Relaxed structures from a DFT study of Bi on Nb's site at the 1/2⟨111⟩ screw dislocation in Nb (Im-3m)

They can include metastable forms and reference structures, such as a clean host or a free molecule. Learned potentials proposed many of the starting structures, and made any amorphous part.

The defect in the dipole's cell (BiNb404), relaxed in PBEsol with the first 222 atoms held:
405
Lattice="20.0833 -20.8592 1.4861 20.0833 20.8592 -1.4861 0 0 8.5031" pbc="T T T"
Nb 20.99 17.399 -1.175
Nb 27.617 10.427 -0.593
Nb 15.645 8.146 -0.403
Nb 23.689 8.079 -0.38
Nb 15.648 12.7 -0.422
Nb 23.69 12.772 -0.394
Nb 19.711 10.424 -0.332
Nb 19.703 15.042 -0.294
Nb 34.175 3.365 -0.151
Nb 15.62 3.591 -0.241
Nb 6.013 5.881 -0.106
Nb 19.572 19.676 -0.13
Nb 10.142 3.651 0.221
Nb 36.981 -1.276 0.408
Nb 4.822 -1.022 0.353
Nb 26.309 8.07 0.441
Nb 26.31 12.783 0.428
Nb 14.277 5.873 0.534
Nb 14.278 10.423 0.451
Nb 11.457 -8.085 0.644
Nb 11.462 -3.385 0.558
Nb 18.362 8.129 0.621
Nb 22.372 10.425 0.586
Nb 18.365 12.718 0.604
Nb 22.359 15.099 0.624
Nb 8.775 1.329 0.714
Nb 36.821 3.387 0.676
Nb 4.669 3.598 0.686
Nb 18.322 17.317 0.713
Nb 7.535 -5.726 0.917
Nb 14.212 1.311 0.86
Nb 32.847 5.721 0.962
Nb 8.76 5.883 1.038
Nb 3.562 -3.392 1.203
Nb 7.447 -1.036 1.178
Nb 28.925 8.08 1.235
Nb 18.022 -15.104 1.255
Nb 12.903 8.155 1.34
Nb 14.072 -8.076 1.438
Nb 25.001 10.426 1.438
Nb 14.071 -12.788 1.451
Nb 35.56 1.017 1.526
Nb 3.401 1.272 1.47
Nb 12.898 3.611 1.486
Nb 17.011 10.423 1.508
Nb 24.991 15.132 1.475
Nb 17.003 5.857 1.586
Nb 21.045 8.102 1.573
Nb 21.047 12.747 1.558
Nb 17.01 14.989 1.551
Nb 10.149 -10.432 1.682
Nb 10.148 -5.739 1.67
Nb 10.145 -1.034 1.655
Nb 20.99 17.399 1.659
Nb 7.389 3.617 1.793
Nb 20.809 -19.681 2.008
Nb 6.207 -3.37 2.03
Nb 31.542 8.079 2.007
Nb 12.847 -1.041 2.131
Nb 20.678 -15.047 2.173
Nb 11.53 5.879 2.225
Nb 27.617 10.427 2.242
Nb 16.691 -12.777 2.273
Nb 2.158 -1.094 2.29
Nb 12.761 -5.727 2.421
Nb 38.224 1.089 2.424
Nb 6.077 1.315 2.434
Nb 15.645 8.146 2.431
Nb 15.648 12.7 2.413
Nb 23.69 12.772 2.44
Nb 12.764 -10.432 2.472
Nb 23.689 8.079 2.455
Nb 19.711 10.424 2.502
Nb 19.703 15.042 2.541
Nb 11.511 1.324 2.578
Nb 15.62 3.591 2.593
Nb 8.84 -8.084 2.707
Nb 34.175 3.365 2.683
Nb 6.013 5.881 2.729
Nb 19.572 19.676 2.705
Nb 8.831 -3.384 2.768
Nb 19.392 -17.403 3.054
Nb 10.142 3.651 3.055
Nb 15.39 -15.137 3.239
Nb 23.371 -14.994 3.162
Nb 36.981 -1.276 3.243
Nb 4.822 -1.022 3.187
Nb 15.38 -10.431 3.275
Nb 26.309 8.07 3.276
Nb 14.278 10.423 3.285
Nb 26.31 12.783 3.262
Nb 11.462 -3.385 3.392
Nb 14.277 5.873 3.369
Nb 22.372 10.425 3.42
Nb 18.365 12.718 3.439
Nb 11.457 -8.085 3.478
Nb 8.775 1.329 3.548
Nb 36.821 3.387 3.51
Nb 4.669 3.598 3.52
Nb 18.362 8.129 3.456
Nb 22.359 15.099 3.459
Nb 18.322 17.317 3.547
Nb 14.212 1.311 3.694
Nb 7.535 -5.726 3.752
Nb 32.847 5.721 3.796
Nb 8.76 5.883 3.872
Nb 22.059 -17.322 4
Nb 3.562 -3.392 4.038
Nb 7.447 -1.036 4.012
Nb 18.022 -15.104 4.089
Nb 28.925 8.08 4.069
Nb 12.903 8.155 4.175
Nb 14.071 -12.788 4.286
Nb 14.072 -8.076 4.272
Nb 3.401 1.272 4.305
Nb 12.898 3.611 4.321
Nb 17.011 10.423 4.342
Nb 25.001 10.426 4.272
Nb 24.991 15.132 4.309
Nb 35.56 1.017 4.36
Nb 17.003 5.857 4.421
Nb 21.044 8.102 4.407
Nb 21.047 12.747 4.392
Nb 17.01 14.989 4.386
Nb 10.149 -10.432 4.517
Nb 10.148 -5.739 4.504
Nb 10.145 -1.034 4.489
Nb 20.99 17.399 4.494
Nb 7.389 3.617 4.627
Nb 20.809 -19.681 4.843
Nb 31.542 8.079 4.841
Nb 6.207 -3.37 4.864
Nb 20.678 -15.047 5.007
Nb 12.847 -1.041 4.966
Nb 16.691 -12.777 5.107
Nb 2.158 -1.094 5.124
Nb 11.53 5.879 5.059
Nb 27.617 10.427 5.076
Nb 15.648 12.7 5.247
Nb 12.764 -10.432 5.306
Nb 12.761 -5.727 5.255
Nb 38.224 1.089 5.258
Nb 6.077 1.315 5.268
Nb 15.645 8.146 5.265
Nb 23.689 8.079 5.289
Nb 19.711 10.424 5.336
Nb 23.69 12.772 5.275
Nb 11.511 1.324 5.412
Nb 15.62 3.591 5.428
Nb 19.703 15.042 5.375
Nb 8.84 -8.084 5.541
Nb 34.175 3.365 5.518
Nb 19.572 19.676 5.539
Nb 8.831 -3.384 5.602
Nb 6.013 5.881 5.563
Nb 19.392 -17.404 5.888
Nb 10.142 3.651 5.89
Nb 23.371 -14.994 5.996
Nb 4.822 -1.022 6.022
Nb 15.39 -15.137 6.073
Nb 15.38 -10.431 6.11
Nb 36.981 -1.276 6.077
Nb 26.309 8.07 6.11
Nb 14.278 10.423 6.12
Nb 26.31 12.783 6.096
Nb 11.462 -3.385 6.226
Nb 14.277 5.873 6.203
Nb 11.457 -8.085 6.313
Nb 36.821 3.387 6.344
Nb 18.362 8.129 6.29
Nb 22.372 10.425 6.254
Nb 18.365 12.718 6.273
Nb 22.359 15.099 6.293
Nb 8.775 1.329 6.382
Nb 4.669 3.598 6.355
Nb 18.322 17.317 6.382
Nb 14.212 1.311 6.529
Nb 7.535 -5.726 6.586
Nb 32.847 5.721 6.63
Nb 8.76 5.883 6.706
Nb 22.059 -17.322 6.834
Nb 7.447 -1.036 6.847
Nb 18.022 -15.104 6.923
Nb 3.562 -3.392 6.872
Nb 28.925 8.08 6.903
Nb 12.903 8.155 7.009
Nb 14.071 -12.788 7.12
Nb 14.072 -8.075 7.106
Nb 3.401 1.272 7.139
Nb 25.001 10.426 7.107
Nb 24.991 15.132 7.143
Nb 35.56 1.017 7.195
Nb 12.898 3.611 7.155
Nb 21.045 8.102 7.242
Nb 17.011 10.423 7.177
Nb 21.047 12.747 7.226
Nb 17.01 14.989 7.22
Nb 10.148 -5.739 7.339
Nb 10.145 -1.034 7.324
Nb 17.003 5.857 7.255
Nb 10.149 -10.432 7.351
Nb 7.389 3.617 7.461
Nb 20.809 -19.681 7.677
Nb 6.207 -3.37 7.699
Nb 31.542 8.079 7.675
Nb 20.678 -15.047 7.841
Nb 12.847 -1.041 7.8
Nb 16.691 -12.777 7.942
Nb 11.53 5.879 7.894
Nb 2.158 -1.094 7.958
Nb 12.764 -10.432 8.14
Nb 12.761 -5.727 8.089
Nb 38.224 1.089 8.092
Nb 6.077 1.315 8.103
Nb 11.511 1.324 8.247
Nb 8.84 -8.084 8.375
Nb 8.831 -3.384 8.437
Nb 19.392 -17.403 8.723
Nb 23.371 -14.994 8.831
Nb 15.39 -15.137 8.907
Nb 15.38 -10.431 8.944
Nb 22.059 -17.322 9.669
Nb 11.534 10.422 -0.655
Nb 19.696 5.813 -0.261
Nb 23.647 3.407 -0.24
Nb 19.553 1.186 -0.066
Nb 23.419 -1.161 0.085
Nb 15.47 -1.027 0.123
Nb 30.232 1.027 0.235
Nb 30.237 5.734 0.212
Nb 10.15 8.153 0.206
Nb 27.546 -3.647 0.423
Nb 26.298 3.373 0.591
Nb 32.936 1.032 0.701
Nb 22.357 5.76 0.654
Nb 31.628 -5.887 0.832
Nb 18.31 3.539 0.763
Nb 22.21 1.152 0.882
Nb 26.148 -1.322 1.013
Nb 18.132 -1.094 1.022
Nb 22.069 -3.53 1.12
Nb 18.027 -5.76 1.226
Nb 35.712 -3.6 1.19
Nb 31.602 -1.332 1.156
Nb 22.013 -12.726 1.274
Nb 18.008 -10.429 1.293
Nb 22.002 -8.174 1.273
Nb 14.089 -3.373 1.294
Nb 28.922 3.377 1.328
Nb 12.915 12.694 1.32
Nb 26.109 -10.449 1.428
Nb 26.121 -5.925 1.353
Nb 24.995 5.727 1.507
Nb 30.246 -8.168 1.67
Nb 30.257 -3.655 1.668
Nb 20.983 3.46 1.706
Nb 24.907 1.03 1.765
Nb 16.886 1.269 1.826
Nb 20.805 -1.177 1.95
Nb 34.371 -5.883 1.979
Nb 31.551 3.377 1.95
Nb 20.697 -5.809 2.134
Nb 16.739 -3.396 2.121
Nb 28.847 -1.334 2.124
Nb 20.671 -10.427 2.209
Nb 24.759 -3.604 2.167
Nb 11.531 10.422 2.18
Nb 24.731 -12.713 2.301
Nb 24.747 -8.165 2.276
Nb 16.692 -8.085 2.259
Nb 34.302 -1.319 2.276
Nb 27.625 5.723 2.296
Nb 28.862 -10.438 2.534
Nb 28.855 -5.895 2.476
Nb 27.535 1.036 2.586
Nb 23.65 3.406 2.603
Nb 19.695 5.815 2.572
Nb 19.556 1.181 2.775
Nb 32.992 -3.619 2.913
Nb 23.478 -1.258 2.901
Nb 19.393 -3.46 3.012
Nb 15.47 -1.028 2.959
Nb 30.237 5.734 3.046
Nb 10.153 8.148 3.039
Nb 19.336 -8.1 3.144
Nb 23.388 -5.869 3.142
Nb 30.229 1.024 3.07
Nb 19.331 -12.755 3.156
Nb 23.376 -10.434 3.207
Nb 15.389 -5.726 3.211
Nb 27.477 -3.629 3.238
Nb 27.477 -12.707 3.392
Nb 27.492 -8.18 3.366
Nb 26.294 3.369 3.425
Nb 32.933 1.03 3.535
Nb 22.356 5.759 3.488
Nb 18.311 3.539 3.598
Nb 31.624 -5.887 3.669
Nb 22.229 1.114 3.703
Nb 26.154 -1.307 3.836
Nb 22.069 -3.528 3.941
Nb 18.139 -1.09 3.853
Nb 35.714 -3.6 4.024
Nb 31.595 -1.338 3.987
Nb 22.011 -12.725 4.108
Nb 18.009 -10.431 4.127
Nb 22.02 -8.14 4.093
Nb 18.031 -5.763 4.058
Nb 14.085 -3.373 4.128
Nb 26.109 -5.892 4.169
Nb 28.924 3.381 4.165
Nb 12.914 12.694 4.153
Nb 26.101 -10.442 4.257
Nb 24.996 5.728 4.338
Nb 30.252 -8.161 4.498
Nb 30.237 -3.654 4.49
Nb 20.982 3.464 4.539
Nb 24.899 1.035 4.601
Nb 16.885 1.269 4.658
Nb 34.371 -5.882 4.815
Nb 20.806 -1.171 4.789
Nb 31.553 3.377 4.782
Nb 24.758 -3.584 4.907
Nb 20.669 -10.427 5.045
Nb 20.7 -5.809 4.985
Nb 16.741 -3.394 4.955
Nb 28.853 -1.34 4.975
Nb 11.533 10.422 5.013
Nb 24.732 -12.711 5.132
Nb 24.738 -8.16 5.116
Nb 16.693 -8.084 5.091
Nb 34.303 -1.319 5.109
Nb 27.625 5.723 5.131
Nb 28.856 -5.885 5.315
Nb 28.859 -10.436 5.368
Nb 27.547 1.06 5.406
Nb 23.643 3.404 5.43
Nb 19.697 5.811 5.406
Nb 19.557 1.19 5.604
Nb 32.99 -3.619 5.748
Nb 23.463 -1.227 5.715
Nb 19.362 -3.456 5.835
Nb 15.471 -1.027 5.792
Nb 30.239 1.027 5.901
Nb 30.237 5.734 5.88
Nb 10.151 8.152 5.873
Nb 19.333 -12.752 5.99
Nb 23.367 -10.437 6.037
Nb 19.337 -8.107 5.976
Nb 23.394 -5.862 5.967
Nb 15.39 -5.726 6.046
Nb 27.469 -3.623 6.062
Nb 27.476 -12.707 6.225
Nb 27.516 -8.216 6.187
Nb 26.297 3.375 6.262
Nb 22.357 5.762 6.322
Nb 32.936 1.033 6.371
Nb 18.309 3.538 6.432
Nb 31.628 -5.886 6.503
Nb 22.231 1.106 6.538
Nb 26.181 -1.236 6.651
Nb 18.135 -1.09 6.695
Nb 21.995 -3.511 6.754
Nb 31.601 -1.335 6.822
Nb 22.013 -12.727 6.943
Nb 22.026 -8.126 6.924
Nb 18.026 -5.761 6.897
Nb 35.713 -3.6 6.858
Nb 18.007 -10.431 6.962
Nb 26.161 -6.001 6.982
Nb 14.088 -3.373 6.961
Nb 28.925 3.38 7.001
Nb 12.913 12.696 6.988
Nb 26.103 -10.451 7.098
Nb 24.997 5.726 7.174
Nb 30.25 -8.166 7.341
Nb 30.225 -3.656 7.321
Nb 24.898 1.047 7.432
Nb 20.98 3.468 7.365
Nb 16.885 1.269 7.493
Nb 34.373 -5.883 7.649
Nb 20.796 -1.164 7.621
Nb 31.552 3.379 7.619
Nb 20.69 -5.814 7.812
Bi 24.778 -3.591 7.789
Nb 16.737 -3.396 7.797
Nb 28.868 -1.328 7.802
Nb 20.666 -10.432 7.869
Nb 24.746 -8.177 7.949
Nb 16.692 -8.085 7.927
Nb 34.304 -1.32 7.943
Nb 24.732 -12.714 7.967
Nb 27.626 5.725 7.965
Nb 28.864 -10.444 8.211
Nb 28.865 -5.902 8.15
Nb 27.526 1.026 8.26
Nb 32.992 -3.618 8.58
Nb 19.409 -3.46 8.682
Nb 19.332 -12.753 8.825
Nb 19.333 -8.108 8.806
Nb 23.356 -5.949 8.836
Nb 23.373 -10.44 8.867
Nb 15.388 -5.728 8.879
Nb 27.486 -8.176 9.036
Nb 27.476 -12.709 9.06

The defect in the dipole's cell (BiNb404), relaxed in PBEsol with the first 222 atoms held:
405
Lattice="20.0833 -20.8592 1.4861 20.0833 20.8592 -1.4861 0 0 8.5031" pbc="T T T"
Nb 20.99 17.399 -1.175
Nb 27.617 10.427 -0.593
Nb 15.645 8.146 -0.403
Nb 23.689 8.079 -0.38
Nb 23.69 12.772 -0.394
Nb 19.699 5.807 -0.261
Nb 19.711 10.424 -0.332
Nb 19.703 15.042 -0.294
Nb 34.175 3.365 -0.151
Nb 15.62 3.591 -0.241
Nb 19.572 19.676 -0.13
Nb 15.473 -1.025 0.122
Nb 10.142 3.651 0.221
Nb 30.234 5.734 0.209
Nb 36.981 -1.276 0.408
Nb 4.822 -1.022 0.353
Nb 26.309 8.07 0.441
Nb 26.31 12.783 0.428
Nb 14.277 5.873 0.534
Nb 11.457 -8.085 0.644
Nb 11.462 -3.385 0.558
Nb 18.362 8.129 0.621
Nb 22.372 10.425 0.586
Nb 18.365 12.718 0.604
Nb 22.359 15.099 0.624
Nb 8.775 1.329 0.714
Nb 36.821 3.387 0.676
Nb 4.669 3.598 0.686
Nb 22.357 5.752 0.654
Nb 18.322 17.317 0.713
Nb 18.316 3.533 0.764
Nb 7.535 -5.726 0.917
Nb 14.212 1.311 0.86
Nb 32.847 5.721 0.962
Nb 3.562 -3.392 1.203
Nb 7.447 -1.036 1.178
Nb 28.925 8.08 1.235
Nb 18.022 -15.104 1.255
Nb 14.088 -3.372 1.294
Nb 14.072 -8.076 1.438
Nb 25.001 10.426 1.438
Nb 14.071 -12.788 1.451
Nb 35.56 1.017 1.526
Nb 3.401 1.272 1.47
Nb 12.898 3.611 1.486
Nb 24.992 5.721 1.502
Nb 17.011 10.423 1.508
Nb 24.991 15.132 1.475
Nb 17.003 5.857 1.586
Nb 21.045 8.102 1.573
Nb 21.047 12.747 1.558
Nb 10.149 -10.432 1.682
Nb 10.148 -5.739 1.67
Nb 10.145 -1.034 1.655
Nb 20.99 17.399 1.659
Nb 16.892 1.268 1.823
Nb 7.389 3.617 1.793
Nb 20.809 -19.681 2.008
Nb 6.207 -3.37 2.03
Nb 31.542 8.079 2.007
Nb 12.847 -1.041 2.131
Nb 27.617 10.427 2.242
Nb 16.691 -12.777 2.273
Nb 2.158 -1.094 2.29
Nb 27.621 5.722 2.292
Nb 12.761 -5.727 2.421
Nb 38.224 1.089 2.424
Nb 6.077 1.315 2.434
Nb 15.645 8.146 2.431
Nb 23.69 12.772 2.44
Nb 12.764 -10.432 2.472
Nb 23.689 8.079 2.455
Nb 19.711 10.424 2.502
Nb 19.703 15.042 2.541
Nb 11.511 1.324 2.578
Nb 15.62 3.591 2.593
Nb 19.699 5.807 2.573
Nb 8.84 -8.084 2.707
Nb 34.175 3.365 2.683
Nb 19.572 19.676 2.705
Nb 8.831 -3.384 2.768
Nb 15.473 -1.025 2.956
Nb 30.234 5.734 3.043
Nb 19.392 -17.403 3.054
Nb 10.142 3.651 3.055
Nb 15.39 -15.137 3.239
Nb 36.981 -1.276 3.243
Nb 4.822 -1.022 3.187
Nb 15.38 -10.431 3.275
Nb 26.309 8.07 3.276
Nb 26.31 12.783 3.262
Nb 11.462 -3.385 3.392
Nb 14.277 5.873 3.369
Nb 22.372 10.425 3.42
Nb 18.365 12.718 3.439
Nb 11.457 -8.085 3.478
Nb 8.775 1.329 3.548
Nb 36.821 3.387 3.51
Nb 4.669 3.598 3.52
Nb 22.357 5.752 3.488
Nb 18.362 8.129 3.456
Nb 22.359 15.099 3.459
Nb 18.322 17.317 3.547
Nb 18.316 3.533 3.599
Nb 14.212 1.311 3.694
Nb 7.535 -5.726 3.752
Nb 32.847 5.721 3.796
Nb 22.059 -17.322 4
Nb 3.562 -3.392 4.038
Nb 7.447 -1.036 4.012
Nb 18.022 -15.104 4.089
Nb 14.088 -3.372 4.128
Nb 28.925 8.08 4.069
Nb 14.071 -12.788 4.286
Nb 14.072 -8.076 4.272
Nb 3.401 1.272 4.305
Nb 12.898 3.611 4.321
Nb 24.992 5.721 4.336
Nb 17.011 10.423 4.342
Nb 25.001 10.426 4.272
Nb 24.991 15.132 4.309
Nb 35.56 1.017 4.36
Nb 17.003 5.857 4.421
Nb 21.044 8.102 4.407
Nb 21.047 12.747 4.392
Nb 10.149 -10.432 4.517
Nb 10.148 -5.739 4.504
Nb 10.145 -1.034 4.489
Nb 20.99 17.399 4.494
Nb 7.389 3.617 4.627
Nb 16.892 1.268 4.657
Nb 20.809 -19.681 4.843
Nb 31.542 8.079 4.841
Nb 6.207 -3.37 4.864
Nb 12.847 -1.041 4.966
Nb 16.691 -12.777 5.107
Nb 2.158 -1.094 5.124
Nb 27.621 5.722 5.127
Nb 27.617 10.427 5.076
Nb 12.764 -10.432 5.306
Nb 12.761 -5.727 5.255
Nb 38.224 1.089 5.258
Nb 6.077 1.315 5.268
Nb 15.645 8.146 5.265
Nb 23.689 8.079 5.289
Nb 19.711 10.424 5.336
Nb 23.69 12.772 5.275
Nb 11.511 1.324 5.412
Nb 15.62 3.591 5.428
Nb 19.699 5.807 5.407
Nb 19.703 15.042 5.375
Nb 8.84 -8.084 5.541
Nb 34.175 3.365 5.518
Nb 19.572 19.676 5.539
Nb 8.831 -3.384 5.602
Nb 15.473 -1.025 5.79
Nb 19.392 -17.404 5.888
Nb 10.142 3.651 5.89
Nb 30.234 5.734 5.878
Nb 4.822 -1.022 6.022
Nb 15.39 -15.137 6.073
Nb 15.38 -10.431 6.11
Nb 36.981 -1.276 6.077
Nb 26.309 8.07 6.11
Nb 26.31 12.783 6.096
Nb 11.462 -3.385 6.226
Nb 14.277 5.873 6.203
Nb 11.457 -8.085 6.313
Nb 36.821 3.387 6.344
Nb 22.357 5.752 6.322
Nb 18.362 8.129 6.29
Nb 22.372 10.425 6.254
Nb 18.365 12.718 6.273
Nb 22.359 15.099 6.293
Nb 8.775 1.329 6.382
Nb 18.316 3.533 6.433
Nb 4.669 3.598 6.355
Nb 18.322 17.317 6.382
Nb 14.212 1.311 6.529
Nb 7.535 -5.726 6.586
Nb 32.847 5.721 6.63
Nb 22.059 -17.322 6.834
Nb 7.447 -1.036 6.847
Nb 18.022 -15.104 6.923
Nb 3.562 -3.392 6.872
Nb 28.925 8.08 6.903
Nb 14.088 -3.372 6.962
Nb 14.071 -12.788 7.12
Nb 14.072 -8.075 7.106
Nb 3.401 1.272 7.139
Nb 25.001 10.426 7.107
Nb 24.991 15.132 7.143
Nb 35.56 1.017 7.195
Nb 12.898 3.611 7.155
Nb 24.992 5.721 7.171
Nb 21.045 8.102 7.242
Nb 17.011 10.423 7.177
Nb 21.047 12.747 7.226
Nb 10.148 -5.739 7.339
Nb 10.145 -1.034 7.324
Nb 17.003 5.857 7.255
Nb 10.149 -10.432 7.351
Nb 16.892 1.268 7.491
Nb 7.389 3.617 7.461
Nb 20.809 -19.681 7.677
Nb 6.207 -3.37 7.699
Nb 31.542 8.079 7.675
Nb 12.847 -1.041 7.8
Nb 16.691 -12.777 7.942
Nb 2.158 -1.094 7.958
Nb 27.621 5.722 7.961
Nb 12.764 -10.432 8.14
Nb 12.761 -5.727 8.089
Nb 38.224 1.089 8.092
Nb 6.077 1.315 8.103
Nb 11.511 1.324 8.247
Nb 8.84 -8.084 8.375
Nb 8.831 -3.384 8.437
Nb 19.392 -17.403 8.723
Nb 15.39 -15.137 8.907
Nb 15.38 -10.431 8.944
Nb 22.059 -17.322 9.669
Nb 11.539 10.421 -0.658
Nb 15.651 12.701 -0.426
Nb 23.642 3.396 -0.24
Nb 19.562 1.181 -0.067
Nb 6.012 5.871 -0.107
Nb 30.25 1.037 0.228
Nb 10.156 8.144 0.213
Nb 27.502 -3.517 0.354
Nb 14.282 10.424 0.447
Nb 26.294 3.374 0.588
Nb 32.94 1.031 0.701
Nb 31.606 -5.888 0.829
Nb 22.232 1.104 0.855
Nb 26.163 -1.285 1.022
Nb 18.133 -1.095 1.019
Nb 8.763 5.875 1.038
Nb 22.06 -3.522 1.126
Nb 18.027 -5.761 1.236
Nb 35.714 -3.602 1.19
Nb 31.61 -1.339 1.163
Nb 22.01 -12.729 1.265
Nb 18.008 -10.429 1.295
Nb 22.025 -8.141 1.266
Nb 28.925 3.385 1.324
Nb 12.91 8.152 1.339
Nb 12.91 12.693 1.312
Nb 26.109 -10.459 1.428
Bi 26.12 -5.898 1.353
Nb 17.01 14.991 1.55
Nb 30.242 -8.173 1.661
Nb 30.238 -3.655 1.656
Nb 20.983 3.458 1.706
Nb 24.908 1.041 1.759
Nb 20.795 -1.176 1.946
Nb 31.553 3.38 1.946
Nb 34.368 -5.884 1.975
Nb 20.702 -5.813 2.149
Nb 24.7 -3.487 2.145
Nb 16.734 -3.394 2.121
Nb 28.861 -1.331 2.14
Nb 20.676 -15.048 2.174
Nb 20.663 -10.43 2.211
Nb 11.534 5.877 2.225
Nb 11.536 10.42 2.174
Nb 24.735 -12.723 2.297
Nb 24.702 -8.259 2.33
Nb 16.692 -8.085 2.26
Nb 34.305 -1.322 2.278
Nb 15.649 12.702 2.408
Nb 28.861 -10.442 2.529
Nb 28.906 -5.893 2.511
Nb 27.538 1.045 2.595
Nb 23.642 3.394 2.595
Nb 6.012 5.872 2.729
Nb 19.564 1.182 2.767
Nb 32.993 -3.621 2.915
Nb 23.459 -1.212 2.909
Nb 19.39 -3.459 3.014
Nb 10.153 8.15 3.039
Nb 19.339 -8.108 3.143
Nb 23.39 -5.856 3.133
Nb 30.239 1.026 3.058
Nb 23.369 -14.999 3.161
Nb 19.331 -12.752 3.156
Nb 23.349 -10.475 3.225
Nb 15.39 -5.727 3.211
Nb 27.467 -3.6 3.217
Nb 14.283 10.424 3.282
Nb 27.478 -12.718 3.391
Nb 27.485 -8.192 3.373
Nb 26.295 3.373 3.424
Nb 32.936 1.03 3.536
Nb 31.637 -5.89 3.675
Nb 22.236 1.094 3.698
Nb 26.164 -1.299 3.865
Nb 18.135 -1.094 3.855
Nb 8.764 5.876 3.874
Nb 35.711 -3.603 4.024
Nb 22.064 -3.534 3.955
Nb 31.607 -1.337 3.998
Nb 22.015 -12.722 4.11
Nb 18.008 -10.429 4.131
Nb 22.029 -8.131 4.092
Nb 18.028 -5.759 4.064
Nb 12.906 12.695 4.15
Nb 26.099 -5.88 4.233
Nb 28.924 3.382 4.158
Nb 12.907 8.152 4.174
Nb 26.112 -10.444 4.26
Nb 17.011 14.991 4.384
Nb 30.231 -8.167 4.49
Nb 30.226 -3.661 4.478
Nb 20.982 3.461 4.538
Nb 24.911 1.039 4.602
Nb 34.367 -5.885 4.813
Nb 20.796 -1.18 4.79
Nb 31.551 3.379 4.779
Nb 20.674 -15.051 5.008
Nb 20.684 -5.811 4.982
Nb 24.756 -3.581 4.966
Nb 16.734 -3.395 4.956
Nb 28.876 -1.328 4.97
Nb 11.541 10.427 5.003
Nb 24.738 -12.714 5.14
Nb 20.665 -10.422 5.054
Nb 24.743 -8.159 5.137
Nb 16.692 -8.084 5.094
Nb 34.306 -1.323 5.112
Nb 11.536 5.873 5.058
Nb 15.65 12.703 5.243
Nb 28.845 -5.889 5.328
Nb 28.866 -10.445 5.36
Nb 27.542 1.035 5.43
Nb 23.641 3.394 5.429
Nb 19.564 1.183 5.602
Nb 6.012 5.873 5.562
Nb 23.476 -1.25 5.733
Nb 32.986 -3.622 5.752
Nb 19.396 -3.455 5.846
Nb 30.25 1.036 5.893
Nb 10.15 8.151 5.872
Nb 23.367 -14.998 5.995
Nb 19.332 -12.753 5.99
Nb 23.369 -10.436 6.044
Nb 19.343 -8.109 5.976
Nb 23.384 -5.854 5.955
Nb 15.385 -5.727 6.045
Nb 27.474 -3.602 6.046
Nb 14.283 10.423 6.114
Nb 27.471 -12.711 6.22
Nb 27.481 -8.167 6.193
Nb 26.294 3.372 6.255
Nb 32.942 1.035 6.37
Nb 31.62 -5.886 6.502
Nb 22.235 1.099 6.532
Nb 26.161 -1.298 6.696
Nb 18.133 -1.095 6.688
Nb 8.762 5.876 6.706
Nb 22.065 -3.528 6.797
Nb 31.616 -1.332 6.831
Nb 22.013 -12.723 6.945
Nb 22.035 -8.131 6.941
Nb 18.028 -5.758 6.898
Nb 35.713 -3.603 6.859
Nb 18.008 -10.429 6.963
Nb 26.107 -5.866 6.969
Nb 28.923 3.383 6.99
Nb 12.909 8.152 7.008
Nb 12.912 12.695 6.984
Nb 26.103 -10.439 7.098
Nb 17.01 14.99 7.218
Nb 30.236 -8.159 7.334
Nb 30.225 -3.657 7.328
Nb 24.902 1.036 7.427
Nb 20.985 3.456 7.373
Nb 34.366 -5.883 7.648
Nb 20.799 -1.173 7.617
Nb 31.554 3.383 7.614
Nb 20.676 -15.048 7.841
Nb 20.66 -5.809 7.806
Nb 24.744 -3.549 7.779
Nb 16.735 -3.395 7.79
Nb 28.89 -1.278 7.787
Nb 20.667 -10.429 7.883
Nb 16.694 -8.084 7.929
Nb 34.306 -1.322 7.947
Nb 11.534 5.876 7.892
Nb 24.729 -12.718 7.97
Nb 24.75 -8.164 7.959
Nb 28.888 -10.485 8.181
Nb 28.84 -5.884 8.151
Nb 27.533 1.052 8.265
Nb 32.991 -3.622 8.585
Nb 23.479 -1.256 8.567
Nb 19.393 -3.457 8.687
Nb 23.368 -15 8.829
Nb 19.33 -12.753 8.824
Nb 19.34 -8.109 8.815
Nb 23.32 -5.846 8.769
Nb 23.373 -10.427 8.875
Nb 15.39 -5.727 8.879
Nb 27.535 -8.283 9.003
Nb 27.473 -12.722 9.061
